Ba2RuPdZn (Imm2) by MACE-MPA-0 (machine-learned potential) (remark: without LO-TO splitting) → highest zone-center phonon frequency 159 cm-1
HfCr3Al2C2 (P3m1) by HSE06 (remark: without LO-TO splitting) → highest zone-center phonon frequency 710 cm-1